A15 Cr3Pt in Pm-3n / DFT (r2SCAN) / lattice constant a: 4.637 Å [observed: a = 4.706 Å (A15)]
Hg2MgZnSe4 in I-4 / HSE12s / average electron effective mass: 0.12 m₀